Relaxed structures from a DFT study of a Si vacancy near the interface of SiO2 on the polar faces of 4H-SiC (model 3)

They can include metastable forms and reference structures, such as a clean host or a free molecule. Learned potentials proposed many of the starting structures, and made any amorphous part.

A periodic cell (C91H8O62Si118, charge +2), relaxed in r2SCAN:
279
Lattice="11.0972 0 0 -0.4268 11.089 0 -0.2774 0.1456 26.3739" pbc="T T T"
C 4.125 4.5 0.598
C 3.274 7.488 0.58
C 0.04 0.053 0.74
C 8.033 0.79 0.664
C 5.03 1.525 0.69
C 1.961 2.184 0.744
C 10.129 3.011 0.721
C 7.135 3.766 0.668
C 1.155 5.221 0.737
C 5.51 9.647 0.669
C 9.297 5.965 0.787
C 6.312 6.709 0.752
C 0.332 8.171 0.784
C 8.509 8.986 0.814
C 2.415 10.41 0.835
Si 3.717 2.753 1.219
Si 9.772 1.261 1.26
Si 6.738 2.027 1.294
Si 0.726 3.497 1.322
Si 8.847 4.241 1.308
Si 5.85 4.982 1.293
Si 2.866 5.741 1.251
Si 8.029 7.204 1.329
Si 5.013 7.942 1.287
Si 4.19 10.883 1.268
Si -0.105 6.455 1.355
Si 2.029 8.656 1.362
Si 10.229 9.446 1.393
Si 7.174 10.185 1.359
Si 1.625 0.543 1.609
C 9.728 1.27 3.194
C 6.727 2.016 3.193
C 3.724 2.755 3.158
C 0.746 3.493 3.223
C 8.853 4.231 3.211
C 5.859 4.975 3.191
C 2.885 5.725 3.172
C -0.098 6.454 3.247
C 8.014 7.211 3.225
C 5.01 7.935 3.193
C 7.164 10.157 3.237
C 4.169 10.881 3.193
C 2.039 8.659 3.256
C 10.175 9.42 3.279
C 1.614 0.537 3.405
Si 6.301 0.292 3.835
Si 8.439 2.503 3.823
Si 5.437 3.249 3.805
Si 2.459 3.994 3.811
Si 10.562 4.729 3.845
Si 7.575 5.469 3.826
Si 4.584 6.208 3.818
Si 6.722 8.426 3.837
Si 3.743 9.16 3.847
Si 3.345 1.04 3.869
Si 0.309 1.786 3.89
Si 1.611 6.936 3.858
Si 9.723 7.69 3.865
Si 0.767 9.877 3.93
Si 8.878 10.647 3.86
C 6.302 0.283 5.74
C 8.437 2.502 5.734
C 5.444 3.243 5.719
C 2.462 3.987 5.728
C 7.575 5.464 5.739
C 4.588 6.202 5.729
C 6.72 8.417 5.745
C 3.33 1.031 5.767
C 0.318 1.775 5.781
C 10.568 4.729 5.75
C 1.612 6.936 5.763
C 9.714 7.684 5.767
C 3.741 9.158 5.755
C 0.76 9.886 5.814
C 8.868 10.638 5.764
Si 6.727 2.01 6.337
Si 3.743 2.759 6.349
Si 8.862 4.232 6.349
Si 5.863 4.969 6.342
Si 1.609 0.538 6.382
Si 9.71 1.274 6.373
Si 0.754 3.503 6.361
Si 2.89 5.704 6.362
Si -0.1 6.455 6.37
Si 8.003 7.189 6.362
Si 5.014 7.919 6.363
Si 2.042 8.654 6.395
Si 10.14 9.403 6.396
Si 7.157 10.138 6.362
Si 4.174 10.878 6.367
C 6.727 2.003 8.236
C 3.736 2.748 8.249
C 1.601 0.536 8.288
C 9.713 1.269 8.268
C 0.758 3.503 8.263
C 8.869 4.234 8.253
C 5.858 4.961 8.253
C 2.886 5.699 8.274
C -0.097 6.466 8.272
C 8.004 7.187 8.266
C 5.009 7.906 8.271
C 2.036 8.655 8.299
C 10.14 9.404 8.3
C 7.158 10.126 8.269
C 4.168 10.867 8.262
Si 5.015 1.511 8.844
Si 7.153 3.733 8.836
Si 8.007 0.766 8.868
Si 2.033 2.267 8.876
Si 10.151 2.991 8.867
Si 4.15 4.455 8.887
Si 1.172 5.232 8.881
Si 9.297 5.97 8.872
Si 6.301 6.684 8.879
Si 3.304 7.414 8.918
Si 0.326 8.185 8.928
Si 8.441 8.9 8.918
Si 5.449 9.627 8.879
Si 2.459 10.385 8.893
Si 10.556 11.129 8.911
C 5.018 1.491 10.741
C 7.158 3.732 10.721
C 8.003 0.755 10.771
C 2.019 2.274 10.795
C 10.161 2.987 10.776
C 4.13 4.425 10.837
C 1.155 5.249 10.785
C 9.312 5.979 10.775
C 6.302 6.667 10.787
C 5.45 9.599 10.777
C 2.457 10.398 10.795
C 10.545 11.138 10.834
C 3.284 7.393 10.852
C 0.33 8.209 10.864
C 8.453 8.888 10.853
Si 6.723 2.007 11.299
Si 8.881 4.242 11.287
Si 5.861 4.933 11.341
Si 1.588 0.548 11.388
Si 9.681 1.283 11.425
Si 3.736 2.664 11.416
Si 0.758 3.544 11.376
Si 8.012 7.146 11.438
Si 5.005 7.875 11.41
Si 7.151 10.111 11.404
Si 4.19 10.846 11.354
Si 2.834 5.653 11.459
Si -0.095 6.491 11.451
Si 2.044 8.692 11.467
Si 10.148 9.432 11.517
C 6.755 1.99 13.144
C 8.921 4.262 13.114
C 5.84 4.936 13.195
C 4.22 10.878 13.231
C 1.624 0.651 13.266
C 0.819 3.653 13.308
C 4.973 7.817 13.3
C 7.144 10.086 13.293
C 9.674 1.322 13.385
C -0.072 6.537 13.411
C 8.022 7.119 13.387
C 2.084 8.753 13.397
C 2.731 5.501 13.454
C 10.179 9.497 13.509
Si 3.412 1.103 13.7
Si 6.337 0.3 13.806
Si 0.31 1.862 13.852
Si 8.389 2.652 13.878
Si 10.473 4.842 13.895
Si 7.585 5.308 13.901
Si 4.555 6.058 13.938
Si 6.701 8.321 13.888
C 1.956 4.296 14.009
Si 1.638 7.056 14.046
Si 9.71 7.734 14.046
Si 3.846 9.171 13.962
Si 8.791 10.661 14.036
Si 5.957 3.334 14.073
Si 0.852 10.066 14.068
C 7.378 3.772 15.194
O 3.532 1.129 15.342
O 2.107 3.96 15.302
O 6.444 0.538 15.415
O 0.199 2.039 15.463
O 10.131 4.793 15.505
O 4.792 5.86 15.525
H 9.678 7.681 15.525
O 6.645 8.19 15.51
O 2.029 7.324 15.619
O 4.228 9.239 15.581
O 1.178 10.449 15.672
O 8.457 10.679 15.661
H 7.454 3.79 16.276
Si 1.181 2.895 16.401
Si 2.599 0.409 16.491
Si 5.492 8.743 16.519
Si 7.101 11.086 16.496
Si 10.537 5.063 17.057
Si 4.596 6.015 17.121
O 0.402 6.312 17.133
O 2.017 1.789 17.182
Si 1.88 6.869 17.182
O 6.29 9.92 17.3
O 0.356 3.775 17.448
O 7.899 1.2 17.477
O 3.038 5.781 17.474
O 5.023 7.543 17.494
O 2.842 10.749 17.739
O 5.461 4.888 17.839
O 9.374 5.49 18.077
O 1.917 7.883 18.421
Si 7.6 1.694 18.975
O 7.061 3.217 18.961
Si 5.754 4.13 19.243
O 10.572 7.684 19.391
Si 2.646 10.618 19.364
Si 9.672 6.319 19.491
O 6.507 0.736 19.697
O 4.507 3.207 19.673
Si 0.96 8.294 19.694
O 1.204 9.91 19.698
O 9.001 1.622 19.777
O 3.867 9.662 19.857
O 8.223 6.739 20.029
O 3.092 0.996 20.051
O 10.484 5.227 20.38
O 6.052 5.252 20.355
O 5.9 7.906 20.463
Si 3.862 2.219 20.797
Si 6.807 6.611 20.8
Si 4.794 8.967 21.003
O 1.386 7.74 21.156
Si 6.28 0.633 21.32
Si 9.065 1.711 21.391
O 5.026 1.564 21.714
O 5.591 10.183 21.735
O 2.92 3.091 21.761
O 9.421 3.218 21.797
Si 10.367 4.519 21.836
O 10.135 0.676 22.001
O 7.613 1.266 21.982
O 3.836 8.153 22.006
O 2.754 5.739 22.067
Si 2.479 7.324 22.284
O 7.119 6.465 22.381
O 0.688 4.149 22.478
Si 2.289 4.292 22.633
O 9.635 5.593 22.767
O 8.744 9.647 23.252
Si 8.257 6.029 23.441
Si 9.509 11.066 23.44
O 2.03 7.632 23.844
O -0.118 11.021 24.105
O 2.706 4.226 24.208
O 8.684 7.293 24.335
Si 8.067 8.755 24.423
O 9.041 0.844 24.461
O 7.764 4.924 24.481
O 6.46 8.623 24.52
O 5.281 4.14 24.6
O 7.149 2.438 24.658
O 3.968 9.128 24.677
O 5.969 11.111 24.656
O 4.088 6.424 24.751
Si 3.176 7.749 25.041
Si 3.925 4.841 25.103
Si 7.601 0.999 25.181
Si 6.761 3.885 25.184
Si 5.394 9.683 25.183
Si 0.829 0.391 25.553
O 1.37 1.965 25.699
O 8.543 9.458 25.792
O 1.749 10.543 25.785
H 4.76 1.652 25.964
H 9.885 3.181 25.996
H 0.822 5.359 26.011
H 6.053 6.854 26.031
H 9.056 6.126 26.072
H 0.054 8.327 26.06

A periodic cell (C91H8O62Si118, charge -1, net moment 3 μB), relaxed in r2SCAN:
279
Lattice="11.0972 0 0 -0.4268 11.089 0 -0.2774 0.1456 26.3739" pbc="T T T"
C 4.122 4.498 0.592
C 3.277 7.488 0.569
C 0.043 0.055 0.739
C 8.036 0.793 0.66
C 5.032 1.529 0.687
C 1.961 2.187 0.742
C 10.132 3.016 0.716
C 7.136 3.769 0.661
C 1.156 5.224 0.732
C 6.315 6.713 0.747
C 5.513 9.65 0.662
C 9.3 5.971 0.777
C 0.336 8.176 0.779
C 8.514 8.985 0.807
C 2.421 10.414 0.833
Si 3.718 2.756 1.224
Si 9.775 1.267 1.264
Si 6.741 2.032 1.296
Si 0.729 3.501 1.325
Si 8.85 4.246 1.307
Si 5.85 4.985 1.29
Si 2.868 5.744 1.251
Si 8.032 7.207 1.331
Si 5.014 7.945 1.284
Si 4.194 10.888 1.272
Si -0.103 6.46 1.354
Si 2.034 8.659 1.36
Si 10.232 9.449 1.396
Si 7.178 10.188 1.355
Si 1.629 0.547 1.611
C 9.733 1.279 3.189
C 6.73 2.025 3.186
C 3.725 2.764 3.154
C 0.749 3.501 3.218
C 8.857 4.24 3.202
C 5.861 4.983 3.181
C 2.886 5.734 3.165
C -0.095 6.462 3.239
C 8.019 7.219 3.217
C 5.012 7.944 3.183
C 2.042 8.668 3.248
C 7.169 10.166 3.227
C 4.172 10.891 3.187
C 10.18 9.428 3.273
C 1.617 0.546 3.4
Si 6.304 0.301 3.839
Si 8.442 2.512 3.827
Si 5.439 3.259 3.81
Si 2.461 4.005 3.819
Si 7.579 5.478 3.827
Si 4.585 6.219 3.821
Si 6.726 8.435 3.837
Si 3.347 1.051 3.878
Si 0.314 1.796 3.899
Si 10.568 4.739 3.852
Si 1.612 6.947 3.862
Si 9.728 7.699 3.871
Si 3.745 9.171 3.851
Si 0.77 9.889 3.937
Si 8.882 10.655 3.865
C 6.303 0.296 5.732
C 8.44 2.514 5.725
C 5.444 3.259 5.71
C 2.465 4.003 5.723
C 10.575 4.742 5.746
C 7.581 5.478 5.722
C 4.589 6.22 5.718
C 6.725 8.431 5.73
C 3.742 9.176 5.745
C 3.332 1.048 5.764
C 0.324 1.79 5.778
C 1.613 6.954 5.755
C 9.723 7.698 5.762
C 0.762 9.906 5.809
C 8.871 10.649 5.756
Si 6.727 2.025 6.345
Si 5.869 4.987 6.343
Si 1.614 0.557 6.407
Si 9.716 1.287 6.38
Si 3.744 2.776 6.367
Si 0.761 3.516 6.383
Si 8.866 4.246 6.353
Si 2.889 5.724 6.372
Si -0.092 6.467 6.388
Si 8.011 7.203 6.364
Si 5.019 7.94 6.364
Si 2.042 8.675 6.405
Si 10.146 9.418 6.412
Si 7.158 10.151 6.367
Si 4.173 10.895 6.38
C 6.724 2.021 8.223
C 3.736 2.774 8.247
C 8.874 4.251 8.231
C 5.867 4.989 8.226
C 8.016 7.205 8.246
C 5.016 7.939 8.248
C 1.608 0.559 8.3
C 9.719 1.281 8.252
C 0.765 3.515 8.27
C 2.885 5.729 8.261
C -0.088 6.477 8.276
C 2.033 8.683 8.29
C 10.147 9.422 8.301
C 7.157 10.142 8.253
C 4.161 10.892 8.258
Si 7.159 3.755 8.835
Si 10.991 0.061 8.937
Si 8.011 0.784 8.861
Si 5.008 1.534 8.87
Si 2.043 2.288 8.932
Si 10.149 3.005 8.876
Si 4.158 4.492 8.886
Si 1.18 5.238 8.919
Si 9.301 5.981 8.885
Si 6.31 6.716 8.868
Si 3.31 7.452 8.909
Si 8.444 8.918 8.924
Si 5.444 9.664 8.889
Si 2.457 10.406 8.929
Si 0.331 8.197 8.952
C 8.004 0.771 10.727
C 5.001 1.529 10.743
C 10.147 2.993 10.748
C 7.163 3.756 10.696
C 6.318 6.721 10.744
C -0.114 0.069 10.843
C 2.049 2.295 10.844
C 4.152 4.497 10.772
C 1.174 5.24 10.817
C 9.317 5.986 10.767
C 3.303 7.461 10.798
C 8.452 8.909 10.834
C 5.436 9.662 10.775
C 2.447 10.41 10.827
C 0.334 8.209 10.871
Si 6.724 2.021 11.285
Si 8.884 4.249 11.321
Si 5.879 4.99 11.312
Si 9.665 1.296 11.434
Si 0.739 3.517 11.448
Si 2.878 5.727 11.438
Si 8.024 7.162 11.446
Si 5.022 7.928 11.392
Si 7.15 10.144 11.393
Si 4.159 10.901 11.421
Si 1.601 0.569 11.464
Si 3.775 2.785 11.471
Si -0.088 6.475 11.483
Si 2.046 8.694 11.512
Si 10.147 9.441 11.524
C 6.736 1.991 13.093
C 8.903 4.261 13.134
C 5.874 4.996 13.126
C 1.592 0.597 13.343
C 9.595 1.291 13.343
C 0.502 3.467 13.291
C 2.928 5.93 13.289
C 5.037 7.902 13.261
C 7.128 10.117 13.263
C 4.162 10.889 13.321
C 3.988 2.654 13.365
C -0.075 6.49 13.39
C 8.028 7.12 13.37
C 2.064 8.718 13.462
C 10.146 9.467 13.478
Si 6.307 0.339 13.786
Si 0.216 1.768 13.916
Si 8.297 2.66 13.863
Si 5.682 3.315 13.902
Si 7.55 5.272 13.899
Si 4.656 6.149 13.86
Si 6.741 8.363 13.85
Si 3.315 1.056 13.98
Si 10.499 4.784 13.972
Si 9.713 7.691 14.033
Si 3.841 9.154 13.985
Si 8.764 10.663 14.003
Si 1.616 6.974 14.076
Si 0.795 9.993 14.084
C 7.177 3.728 15.116
O 6.419 0.553 15.403
O -0.039 1.619 15.504
O 10.097 4.923 15.547
O 4.844 5.939 15.467
H 9.695 7.682 15.512
O 6.689 8.254 15.473
O 3.237 0.988 15.615
O 4.204 9.12 15.615
O 8.425 10.654 15.633
O 1.66 7.022 15.724
O 1.005 10.19 15.728
H 7.207 3.727 16.2
O 1.122 3.82 16.358
Si 5.531 8.723 16.508
Si 7.084 11.086 16.461
Si 2.271 0.181 16.649
Si 0.497 2.426 16.813
Si 10.652 4.662 17.095
Si 4.715 6.012 17.07
Si 1.822 6.595 17.294
O 6.273 9.937 17.29
O 1.379 1.247 17.506
O 7.901 1.181 17.462
O 3.2 5.799 17.508
O 5.21 7.502 17.513
O 10.37 3.102 17.673
O 5.553 4.835 17.775
O 0.609 5.715 17.805
O 2.746 10.58 17.794
O 9.387 5.478 17.94
O 1.849 7.809 18.384
Si 7.639 1.663 18.956
O 7.085 3.175 19.033
Si 5.768 4.097 19.194
Si 9.675 6.24 19.329
O 10.521 7.661 19.415
Si 2.615 10.526 19.405
O 4.513 3.163 19.631
O 6.551 0.686 19.69
Si 0.933 8.194 19.677
O 9.022 1.54 19.787
O 1.201 9.806 19.81
O 8.216 6.662 19.93
O 3.876 9.609 19.885
O 3.108 0.923 20.076
O 6.003 5.228 20.323
O 10.427 5.189 20.352
O 5.931 7.88 20.478
Si 6.834 6.558 20.725
Si 3.889 2.172 20.76
Si 4.816 8.925 21.008
O 1.392 7.61 21.141
Si 6.309 0.593 21.298
Si 9.078 1.677 21.383
O 5.065 1.543 21.688
O 5.602 10.151 21.747
O 2.96 3.038 21.757
O 9.427 3.18 21.807
Si 10.371 4.491 21.789
O 10.165 0.665 22.014
O 7.638 1.209 21.997
O 3.854 8.113 22.019
O 2.826 5.687 22.083
O 7.17 6.404 22.315
Si 2.5 7.268 22.261
O 0.715 4.122 22.408
Si 2.311 4.245 22.603
O 9.68 5.52 22.815
O 8.747 9.643 23.249
Si 8.281 6 23.402
Si 9.518 11.056 23.441
O 2.046 7.593 23.829
O -0.112 11 24.116
O 2.7 4.192 24.199
O 8.69 7.28 24.29
Si 8.074 8.737 24.409
O 9.055 0.828 24.474
O 7.732 4.948 24.479
O 6.467 8.619 24.52
O 5.268 4.097 24.605
O 7.178 2.443 24.652
O 3.977 9.112 24.671
O 5.975 11.111 24.657
O 4.099 6.399 24.752
Si 3.184 7.728 25.025
Si 3.915 4.816 25.094
Si 7.61 0.999 25.178
Si 6.76 3.884 25.179
Si 5.399 9.679 25.178
Si 0.831 0.39 25.557
O 1.368 1.966 25.695
O 8.558 9.431 25.782
O 1.758 10.551 25.782
H 4.761 1.658 25.962
H 9.889 3.184 25.992
H 0.824 5.362 26.006
H 6.06 6.855 26.026
H 9.054 6.133 26.061
H 0.057 8.334 26.055

A periodic cell (C91H8O62Si118, charge -2), relaxed in r2SCAN:
279
Lattice="11.0972 0 0 -0.4268 11.089 0 -0.2774 0.1456 26.3739" pbc="T T T"
C 4.122 4.499 0.592
C 3.276 7.488 0.566
C 0.041 0.055 0.739
C 8.035 0.794 0.66
C 5.031 1.53 0.686
C 1.96 2.187 0.741
C 10.131 3.016 0.716
C 7.136 3.77 0.66
C 1.155 5.224 0.73
C 6.315 6.713 0.745
C 5.512 9.65 0.661
C 9.299 5.971 0.775
C 0.335 8.177 0.778
C 8.514 8.985 0.806
C 2.42 10.414 0.832
Si 3.717 2.756 1.227
Si 9.775 1.267 1.268
Si 6.74 2.033 1.299
Si 0.728 3.502 1.327
Si 8.85 4.247 1.31
Si 5.85 4.986 1.292
Si 2.867 5.744 1.253
Si 8.031 7.207 1.333
Si 5.014 7.945 1.286
Si 4.193 10.889 1.274
Si -0.104 6.46 1.357
Si 2.033 8.66 1.361
Si 10.231 9.449 1.399
Si 7.178 10.188 1.357
Si 1.628 0.547 1.612
C 9.732 1.279 3.189
C 6.729 2.026 3.185
C 3.723 2.764 3.152
C 0.748 3.502 3.217
C 8.856 4.24 3.201
C 5.86 4.984 3.18
C 2.885 5.734 3.163
C -0.096 6.462 3.237
C 8.019 7.22 3.216
C 5.01 7.945 3.181
C 2.041 8.668 3.247
C 7.168 10.167 3.226
C 4.171 10.892 3.186
C 10.179 9.428 3.272
C 1.616 0.547 3.399
Si 6.303 0.301 3.843
Si 8.441 2.513 3.831
Si 5.438 3.259 3.814
Si 2.46 4.005 3.823
Si 7.578 5.478 3.83
Si 4.584 6.219 3.825
Si 6.725 8.435 3.841
Si 3.346 1.051 3.882
Si 0.314 1.796 3.903
Si 10.567 4.739 3.856
Si 1.612 6.947 3.866
Si 9.728 7.699 3.875
Si 3.744 9.171 3.854
Si 0.769 9.889 3.941
Si 8.881 10.655 3.869
C 6.302 0.297 5.731
C 8.439 2.515 5.723
C 5.443 3.259 5.708
C 2.464 4.003 5.721
C 10.575 4.742 5.744
C 7.58 5.479 5.72
C 4.588 6.22 5.717
C 6.724 8.431 5.728
C 3.74 9.176 5.743
C 3.33 1.048 5.762
C 0.323 1.79 5.777
C 1.612 6.954 5.753
C 9.722 7.698 5.761
C 0.761 9.906 5.808
C 8.87 10.65 5.755
Si 5.868 4.988 6.349
Si 1.613 0.557 6.413
Si 9.715 1.287 6.386
Si 6.725 2.026 6.35
Si 3.742 2.777 6.374
Si 0.761 3.516 6.391
Si 8.866 4.246 6.358
Si 2.888 5.724 6.379
Si -0.093 6.466 6.394
Si 8.01 7.203 6.369
Si 5.017 7.941 6.37
Si 2.04 8.674 6.411
Si 10.145 9.418 6.418
Si 7.157 10.151 6.373
Si 4.171 10.896 6.385
C 6.722 2.022 8.221
C 3.734 2.775 8.246
C 8.873 4.251 8.229
C 5.867 4.989 8.224
C 8.016 7.206 8.245
C 5.015 7.941 8.246
C 1.606 0.558 8.299
C 9.718 1.282 8.251
C 0.764 3.514 8.269
C 2.884 5.728 8.258
C -0.088 6.475 8.276
C 2.032 8.682 8.287
C 10.146 9.422 8.3
C 7.155 10.143 8.252
C 4.159 10.893 8.257
Si 7.159 3.756 8.84
Si 10.99 0.062 8.944
Si 8.009 0.786 8.867
Si 5.004 1.537 8.878
Si 2.041 2.288 8.943
Si 10.149 3.006 8.886
Si 4.157 4.493 8.895
Si 1.182 5.236 8.933
Si 9.301 5.981 8.89
Si 6.309 6.717 8.872
Si 3.309 7.45 8.918
Si 8.442 8.919 8.929
Si 5.44 9.665 8.896
Si 2.456 10.404 8.934
Si 0.331 8.196 8.958
C 8.001 0.774 10.729
C 4.994 1.535 10.745
C 10.149 2.995 10.745
C 7.164 3.758 10.695
C 6.317 6.724 10.741
C 10.979 0.069 10.844
C 2.048 2.292 10.841
C 4.153 4.498 10.768
C 1.177 5.236 10.818
C 9.316 5.986 10.765
C 3.302 7.455 10.793
C 8.45 8.911 10.833
C 5.433 9.666 10.776
C 2.446 10.407 10.825
C 0.333 8.207 10.869
Si 6.716 2.024 11.289
Si 8.889 4.245 11.327
Si 5.875 4.991 11.313
Si 9.664 1.306 11.442
Si 8.023 7.16 11.448
Si 5.015 7.929 11.396
Si 7.147 10.147 11.398
Si 4.153 10.909 11.428
Si 1.6 0.569 11.467
Si 3.762 2.799 11.502
Si 0.75 3.514 11.489
Si 2.88 5.717 11.482
Si -0.082 6.466 11.485
Si 2.05 8.685 11.515
Si 10.147 9.44 11.527
C 6.727 1.992 13.096
C 8.906 4.26 13.138
C 5.879 5.003 13.121
C 1.588 0.584 13.339
C 9.587 1.296 13.349
C 0.569 3.463 13.303
C 2.928 5.846 13.303
C 5.038 7.907 13.26
C 7.126 10.12 13.265
C 4.151 10.901 13.329
C 3.943 2.704 13.375
C -0.07 6.478 13.382
C 8.03 7.12 13.367
C 2.065 8.7 13.458
C 10.144 9.462 13.476
Si 6.299 0.341 13.785
Si 4.616 6.137 13.842
Si 6.739 8.36 13.845
Si 0.232 1.803 13.903
Si 8.289 2.667 13.866
Si 5.65 3.323 13.891
Si 7.55 5.27 13.894
Si 3.296 1.099 13.976
Si 10.544 4.749 13.958
Si 9.723 7.677 14.025
Si 3.836 9.152 13.978
Si 8.766 10.666 13.999
Si 1.649 6.915 14.053
Si 0.799 9.981 14.072
C 7.163 3.732 15.112
O 6.415 0.548 15.405
O -0.023 1.624 15.495
O 10.149 4.893 15.543
O 4.849 5.963 15.46
H 9.7 7.67 15.504
O 6.692 8.259 15.471
O 3.209 1.005 15.617
O 4.201 9.12 15.614
O 8.427 10.651 15.634
O 1.668 7.007 15.713
O 1.006 10.17 15.722
H 7.191 3.73 16.196
O 1.128 3.793 16.484
Si 5.528 8.72 16.5
Si 7.083 11.077 16.453
Si 2.257 0.17 16.637
Si 0.467 2.386 16.84
Si 10.68 4.629 17.097
Si 4.709 6.017 17.054
Si 1.821 6.591 17.278
O 6.271 9.932 17.291
O 1.336 1.19 17.527
O 7.899 1.17 17.461
O 3.2 5.799 17.515
O 5.208 7.503 17.515
O 10.318 3.067 17.669
O 5.549 4.839 17.769
O 0.594 5.739 17.811
O 2.752 10.583 17.784
O 9.391 5.449 17.942
O 1.854 7.813 18.372
Si 7.641 1.665 18.946
O 7.084 3.175 19.031
Si 5.768 4.102 19.182
Si 9.691 6.232 19.311
O 10.525 7.662 19.416
Si 2.618 10.526 19.39
O 4.516 3.168 19.633
O 6.552 0.691 19.69
Si 0.94 8.193 19.662
O 9.018 1.538 19.788
O 1.208 9.806 19.807
O 8.231 6.658 19.923
O 3.879 9.611 19.882
O 3.114 0.921 20.073
O 6.009 5.23 20.317
O 10.438 5.193 20.357
O 5.946 7.884 20.475
Si 6.847 6.558 20.71
Si 3.893 2.171 20.754
Si 4.823 8.925 20.998
O 1.403 7.61 21.131
Si 6.31 0.595 21.295
Si 9.075 1.678 21.381
O 5.065 1.544 21.69
O 5.604 10.151 21.744
O 2.962 3.034 21.756
O 9.427 3.181 21.807
Si 10.375 4.491 21.787
O 10.164 0.669 22.015
O 7.637 1.209 22
O 3.866 8.107 22.011
O 2.829 5.684 22.082
O 7.179 6.403 22.305
Si 2.507 7.267 22.25
O 0.717 4.116 22.411
Si 2.313 4.242 22.6
O 9.686 5.513 22.823
O 8.746 9.644 23.248
Si 8.282 5.998 23.397
Si 9.516 11.059 23.441
O 2.052 7.594 23.82
O -0.114 11.002 24.117
O 2.702 4.191 24.197
O 8.689 7.281 24.284
Si 8.073 8.738 24.407
O 9.053 0.829 24.475
O 7.727 4.951 24.476
O 6.467 8.62 24.518
O 5.267 4.096 24.605
O 7.179 2.444 24.652
O 4.1 6.398 24.75
O 3.978 9.112 24.669
O 5.975 11.111 24.657
Si 3.185 7.728 25.022
Si 3.915 4.815 25.095
Si 7.609 1 25.181
Si 6.759 3.885 25.18
Si 5.399 9.68 25.18
Si 0.829 0.39 25.559
O 1.366 1.966 25.694
O 8.557 9.43 25.78
O 1.756 10.552 25.78
H 4.76 1.659 25.961
H 9.889 3.183 25.991
H 0.822 5.362 26.005
H 6.059 6.855 26.024
H 9.054 6.133 26.06
H 0.055 8.335 26.054
